First-principles data

Q: What does r²SCAN give for Nb diffusion along the coincidence interface of Cu(111) with β-Si3N4(0001) (matched at 9:1 surface cells, rotated by 0°, Si3N4 strained by -0.3% and -0.3%) (remark: this method missed its lab check; an idealized interface)?
A: The substitutional Nb energy relative to the most stable Nb site there is 0.15 eV, the energy of substitutional Nb paired with an Cu-site vacancy, relative to the lowest-energy Nb state there is 0.00 eV and the ΔE_int for Nb (interstitial or interstitialcy, relative to the most stable Nb state there) is 0.52 eV.